Computed values

| compound | space group | case | functional | remark | energy of substitution [eV] |
|---|---|---|---|---|---|
| yttrium scandium indium nitride YSc2InN4 | I4/mmm | carbon-on-nitrogen substitution (CN) (next to 1 In, 4 Sc and 1 Y), site fraction 1/16 | SevenNet-0 (machine-learned potential) | - | 2.56 |
| ordered Si0.5Ge0.5 | P63mc | aluminum-on-silicon substitution (AlSi) (site 2 of 2), site fraction 1/16 | MACE-MPA-0 (machine-learned potential) | - | 0.35 |
| yttrium gallium aluminum nitride YGaAl4N6 | Cm | silicon-on-aluminum substitution (SiAl) (site 2 of 4), site fraction 1/8 | LDA | doubtful: it includes the strain energy of another functional's geometry | 2.46 |
| Ga2PAs | R3m | Ge substituting for As (site 1 of 2), 1 in 8 | MACE-MPA-0 (machine-learned potential) | - | 0.91 |
| ordered Mo0.5W0.5S2 | P-6m2 | antimony-on-molybdenum substitution (SbMo), site fraction 1/4 | PBE | doubtful: it includes the strain energy of another functional's geometry | 5.85 |
| TaNbN2 | P-6m2 | W substituting for Ta, 1 in 8 | SevenNet-0 (machine-learned potential) | - | 2.11 |
| Ba2CsPI2 | P-6m2 | sulfur-on-iodine substitution (SI), site fraction 1/8 | r2SCAN | - | 0.98 |
| full-Heusler GaMnCo2 | - | cadmium-on-gallium substitution (CdGa), site fraction 1/8 | PBE | doubtful | 2.26 |
| potassium lanthanum titanium oxide KLaTi2O6 | P4/mmm | barium-on-lanthanum substitution (BaLa), site fraction 1/4 | r2SCAN | - | 4.24 |
| yttrium scandium gallium nitride YSc4GaN6 | P2/m | carbon-on-nitrogen substitution (CN) (site 2 of 4), site fraction 1/12 | LDA | doubtful: it includes the strain energy of another functional's geometry | 4.82 |
| Bi3Se4 | R-3m | Pb substituting for Bi (site 1 of 2), 1 in 12 | PBE+D3(BJ) | - | -0.79 |
| InGa3As4 | Amm2 | Hg substituting for In, 1 in 4 | r2SCAN+rVV10 | - | 1.50 |
| GaIn2As2Sb | P3m1 | tellurium-on-arsenic substitution (TeAs) (next to 4 In), site fraction 1/8 | RPBE+D3 | doubtful: it includes the strain energy of another functional's geometry | 0.14 |
| cubic perovskite CdCsF3 | - | rubidium-on-cesium substitution (RbCs), site fraction 1/8 | PBE | - | 0.05 |
| WSiO4 | I-4m2 | aluminum-on-tungsten substitution (AlW), site fraction 1/4 | LDA | doubtful: it includes the strain energy of another functional's geometry | -4.70 |
| intermetallic W6Re | P-1 | manganese-on-rhenium substitution (MnRe), site fraction 1/4 | SevenNet-0 (machine-learned potential) | - | -0.02 |
| BaSr2Ti3O9 | P-3m1 | V substituting for Ti (site 1 of 2), 1 in 9 | PBE | - | 2.26 |
| Sc8P3I3 | P-1 | tellurium-on-iodine substitution (TeI) (site 1 of 2), site fraction 1/6 | PBE | - | -1.09 |
| titanium tin selenide TiSnSe4 | P-3m1 | aluminum-on-titanium substitution (AlTi), +1% biaxial strain in the (0001) plane, 1/4 doping | PBE+D3(BJ) | - | 1.53 |
| ordered Hf0.5Zr0.25Ti0.25O2 | P-42m | lanthanum-on-zirconium substitution (LaZr), site fraction 1/4 | PBEsol | - | 2.91 |
| ordered CuIn0.5Al0.5S2 | I-4 | cobalt-on-copper substitution (CoCu) (site 1 of 2), site fraction 1/8 | PBE | - | 1.05 |
| In5AlAs4P2 | Pmm2 | Sn substituting for In (site 2 of 3), 1 in 10 | PBEsol | doubtful | 0.74 |
| In2GaAlSb4 | P3m1 | Mg substituting for In (site 1 of 2), under -2.4% of biaxial strain in the (0001) plane (on the ordered crystal's own axes), 1 in 8 | PET-OMAD-S (machine-learned potential) | - | -0.07 |
| VSiC2 | P3m1 | boron-on-silicon substitution (B_Si) (site 2 of 2), site fraction 1/8 | PBE | - | 1.77 |
| SnZrS3Se | P3m1 | antimony-on-tin substitution (SbSn), site fraction 1/4 | PET-OMat-S+D3(BJ) (machine-learned potential) | - | 1.02 |
| Ru2Al3 | I4/mmm | Zn substituting for Al (next to 6 Al and 8 Ru), 1 in 15 | MACE-MPA-0 (machine-learned potential) | - | 1.36 |
| TiSi2-type Al2Ru | - | zinc-on-aluminum substitution (ZnAl), site fraction 1/16 | PBE | - | 1.19 |
| cristobalite-type BPO4 | - | germanium-on-boron substitution (GeB), site fraction 1/5 | vdW-DF-cx | doubtful: it includes the strain energy of another functional's geometry | 4.77 |
| β-AlF3 | - | silicon-on-aluminum substitution (SiAl) (site 1 of 2), site fraction 1/6 | SevenNet-l3i5 (machine-learned potential) | - | 4.33 |
| molybdenum aluminum germanide MoAlGe | P3212 | gallium-on-germanium substitution (GaGe), site fraction 1/9 | PBEsol | - | 0.31 |
| ordered Ga0.5Al0.5N | P3m1 | lead-on-aluminum substitution (PbAl) (site 2 of 2), site fraction 1/8 | PBEsol | - | 6.39 |
| ordered Ta0.75Nb0.25As0.75P0.25 | C2 | titanium-on-niobium substitution (TiNb), site fraction 1/4 | PBE | doubtful | -0.15 |